Computed values

Within r2SCAN, TaW2N3 (R32) (remark: doubtful: it includes the strain energy of another functional's geometry) is found to have a mixing enthalpy with respect to P-6m2 WN and P-6m2 TaN of -3.938 meV atom⁻¹.